Computed values

| compound | space group | functional | result |
|---|---|---|---|
| ThAsF | P4/nmm | r2SCAN with spin-orbit coupling | r2SCAN+SOC band gap 0.00 eV; topologically nontrivial band gap (r2SCAN) 0.00 eV |
| MoBe3B2 | P6/mmm | PBEsol | density ρ 5.01 g cm⁻³; DOS(E_F) 0.33 per eV per atom |
| GeH3F | Cmc21 | r2SCAN+rVV10 | V/N 12.8 Å³ per atom |
| Rb2(NO2)Cl | Pmn21 | HSE06+D3 | theoretical min. direct gap 4.71 eV; density ρ 2.75 g cm⁻³; E_hull (compound itself excluded from the hull) 10 meV per atom |
| CsKSe3 | Cmc21 | r2SCAN+rVV10 | density ρ 3.98 g cm⁻³; cohesive energy (E_coh) 2.91 eV per atom |
| LiBiSe2 | R-3m | PBEsol | optical dielectric constant 12.78; lowest optical phonon frequency at Γ 69 cm-1; highest zone-centre vibrational frequency including the LO shift 288 cm-1; average frequency ω_avg of the polar lattice vibrations 75 cm-1 |
| lithium gallium nitride | Ia-3 | HSE06 | magnetic moment per atom 0.00 μB/atom |
| LaCu4PO | Cmcm | r2SCAN+rVV10 | density ρ 7.17 g cm⁻³; E_hull (compound itself excluded from the hull) 1 meV per atom; cohesive energy (E_coh) 5.03 eV per atom; DOS(E_F) 0.21 per eV per atom |
| MAX-phase Ta2GaC | - | linear response in PBEsol | total EPC strength 0.39 |
| manganese trichloride | P31 | r2SCAN+rVV10 | magnetic moment per atom 1.00 μB/atom |
| CaPdN | P42/mmc | anisotropic Eliashberg theory in PBEsol | critical temperature within the anisotropic Migdal–Eliashberg formalism 0.0 K |
| RbRhP | P4/nmm | r2SCAN | electrical resistivity at 300 K 23.8 micro-ohm cm |
| YNi | Cmcm | r2SCAN | r2SCAN resistivity of a square wire of width 8 nm at room temperature 26.5 micro-ohm cm |
| Cs2BeInBr5 | I4/mcm | r2SCAN+rVV10 | density ρ 4.21 g cm⁻³; E_hull (compound itself excluded from the hull) 60 meV per atom; cohesive energy (E_coh) 3.19 eV per atom |
| Mg2AuAl3 | P63/mmc | r2SCAN | density ρ 5.10 g cm⁻³; cohesive energy (E_coh) 3.20 eV per atom; DOS(E_F) 0.245 per eV per atom |
| CsTlF2 | R-3m | r2SCAN | density ρ 6.43 g cm⁻³; E_hull (compound itself excluded from the hull) 41 meV per atom; cohesive energy (E_coh) 3.46 eV per atom |